Simulation summary

Crystal  Symmetry  System  Method  Remark  Lattice thermal conductivity at 300 K (perpendicular to c) [W/(m K)]  Lattice thermal conductivity at 300 K (along c) [W/(m K)]
4H-SiC  P63mc  nickel-on-carbon substitution, 4H structure, nickel shifted off the quasicubic carbon site to an interstitial-like position next to the vacancy, 1×10²⁰ defects per cm³ in the +2 charge state, ignoring scattering by free carriers  PBEsol (partly with r2SCAN force constants) + T-matrix and Boltzmann transport  the same calculation in r2SCAN missed its lab check on dopants that give free carriers; the defect's scattering is probably a little low; from a small supercell, whose images affect the defect strongly  127  123